BiO4Sb (Cmmm, #65), same cell size and shape as BiVO4; mBJ; electron effective mass 0.61 m0
ordered Ge1.5Si1.5N4 (Pm, #6), applied [100]–[010] shear of +3%; DFT-PBEsol; electron effective mass 0.37 m0
LaYAlGaO6 (R3), +3% biaxial strain in the (0001) plane; DFT-PBE; electron effective mass 0.53 m0
GaScAl2O6 (R3), -2.25% biaxial strain in the (0001) plane; DFT-PBEsol; electron effective mass 0.46 m0
AlB3N3P (Cm, #8); PBE+D3(BJ); electron effective mass 0.59 m0
CuPt-type In0.5Ga0.5P, +0.5% uniaxial deformation along [0001]; PW91; electron effective mass 0.06 m0; vs measured: In0.5Ga0.5P (partially ordered, R3m): electron mass 0.08 m_e (film, from linear shift of interface free-electron to acceptor line in GaAs/In0.5Ga0.5P heterostructure, magneto-photoluminescence)
AlB3N4 (P-6m2, #187), under 4 GPa; DFT (LDA); electron effective mass 0.46 m0
ordered Cd0.2Mg0.8O (I-4m2, #119); DFT-PBEsol; electron effective mass 0.34 m0
HfZr3O8 (P-4m2), +1.6% biaxial strain in the (001) plane; PW91; electron effective mass 0.84 m0
Cl8I3Sb (P-1, #2), -0.5% uniaxial deformation along [100]; optB88-vdW (remark: doubtful); electron effective mass 2.00 m0
BrNa2PRb2 (P4mm, #99); DFT-PBE (remark: doubtful: the gap is so narrow that the bands may be inverted); electron effective mass 0.11 m0
OV (R-3m, #166); DFT-PBE; electron effective mass 0.75 m0